Simulation summary

PET-OMAD-S+D3(BJ) (machine-learned potential) run on WMoS4 [P-6m2], -2.4% [11-20] uniaxial strain finished: strain energy = 7.360 meV/atom, uniaxial tensile stress (negative in compression) = -6.045 GPa
PET-OMat-S (machine-learned potential) run on copper indium diselenide [R3m], -1% [11-20] uniaxial strain finished: strain energy = 0.483 meV/atom, uniaxial tensile stress (negative in compression) = -0.602 GPa
PET-OMat-S (machine-learned potential) run on MoSiC2 [P3m1], (0001)-plane biaxial strain: +0.8% finished: strain energy = 1.642 meV/atom, mean biaxial stress (tension positive) = 2.712 GPa
PBE run on Ag6SiMoO8 [R3], (10-10)-plane biaxial strain: +1.5% finished: strain energy = 1.083 meV/atom, mean biaxial stress (tension positive) = 0.808 GPa
r²SCAN run on cubic lanthanum oxide [Ia-3], (111)-plane biaxial strain: +0.8% finished: strain energy = 1.383 meV/atom, mean biaxial stress (tension positive) = 1.493 GPa
PET-OMat-S (machine-learned potential) run on HfWO5 [Pmn21], +2% equibiaxial strain in (010), other strain components zero finished: strain energy = 13.78 meV/atom, mean biaxial stress (tension positive) = 7.122 GPa
r²SCAN run on cubic LaTiO3 [Pm-3m], +2.4% biaxial strain in the (001) plane (remark: doubtful) finished: strain energy = 13.43 meV/atom
PET-OMAD-S (machine-learned potential) run on SiGe [P3m1], +1.5% biaxial strain in the (0001) plane finished: strain energy = 5.024 meV/atom, mean biaxial stress (tension positive) = 2.476 GPa
PET-OMAD-S+D3(BJ) (machine-learned potential) run on tantalum pentoxide [Pmm2], (100)-plane biaxial strain: +1% finished: strain energy = 3.966 meV/atom, mean biaxial stress (tension positive) = 5.086 GPa
EAM (force field) run on Mo12Pt2AgAl [P2/m], -3% equibiaxial strain in (010), other strain components zero finished: strain energy = 53.63 meV/atom, mean biaxial stress (tension positive) = -18.65 GPa
PET-OMat-S (machine-learned potential) run on Ta2NbMoCo8 [P3m1], +1.6% biaxial strain in the (0001) plane finished: strain energy = 7.741 meV/atom, mean biaxial stress (tension positive) = 5.953 GPa
PBE+D3(BJ) run on SnPt2S6 [P-3m1], (0001)-plane biaxial strain: +2% finished: strain energy = 9.150 meV/atom, mean biaxial stress (tension positive) = 3.820 GPa
PBE run on lead zirconate [P4mm], +3.6% equibiaxial strain in (100), other strain components zero finished: strain energy = 25.75 meV/atom, mean biaxial stress (tension positive) = 6.566 GPa
GFN1-xTB (tight binding) run on Ge5Si [Imm2], -2% [100] uniaxial strain finished: strain energy = 3.088 meV/atom, uniaxial tensile stress (negative in compression) = -2.078 GPa
MACE-MPA-0 (machine-learned potential) run on Hf2SnGeO8 [Cmmm], (001)-plane biaxial strain: -0.5% finished: strain energy = 0.578 meV/atom, mean biaxial stress (tension positive) = -1.562 GPa
rigid-ion Morse (force field) run on MgZnO2 [R-3m], (0001)-plane biaxial strain: -1.5% finished: strain energy = 5.037 meV/atom, mean biaxial stress (tension positive) = -5.931 GPa
PET-OMAD-S (machine-learned potential) run on HfZr5Ti4Si6 [Amm2], (001)-plane biaxial strain: +2% finished: strain energy = 9.718 meV/atom, mean biaxial stress (tension positive) = 4.447 GPa
MACE-MPA-0 (machine-learned potential) run on AgCuZn2 [P4/mmm], +4.5% [110] uniaxial strain, lateral dimensions fixed finished: strain energy = 12.73 meV/atom, uniaxial tensile stress (negative in compression) = 5.849 GPa
PET-MAD-S 1.6 (machine-learned potential) run on GaAl3O6 [Cm], (001)-plane biaxial strain: +1.5% finished: strain energy = 5.358 meV/atom, mean biaxial stress (tension positive) = 5.808 GPa
EAM (force field) run on Ti3Fe5 [Im-3m], (001)-plane biaxial strain: -3% finished: strain energy = 11.24 meV/atom, mean biaxial stress (tension positive) = -4.219 GPa
PBEsol run on cristobalite-type boron arsenate, (001)-plane biaxial strain: -1.5% finished: strain energy = 1.208 meV/atom, mean biaxial stress (tension positive) = -0.952 GPa
LDA run on Sn2Ge5Si [P3m1], +0.75% [0001] uniaxial strain finished: strain energy = 0.542 meV/atom, uniaxial tensile stress (negative in compression) = 1.012 GPa
MACE-MPA-0 (machine-learned potential) run on AuZn2Ga2 [Ccc2], (010)-plane biaxial strain: -1% (remark: doubtful: it relaxed to a cell whose proportions differ from the given one's by over 8%) finished: strain energy = 0.844 meV/atom, mean biaxial stress (tension positive) = -0.753 GPa
SevenNet-0+D3(BJ) (machine-learned potential) run on GaB5N6 [P-62m], (11-20)-plane biaxial strain: -2.4% finished: strain energy = 9.617 meV/atom, mean biaxial stress (tension positive) = -6.386 GPa